Simulation summary

Ga2ScIn3N6 (P1)
functional: HSE06
average nearest-neighbor distance around Sc (CN = 4): 2.094 Å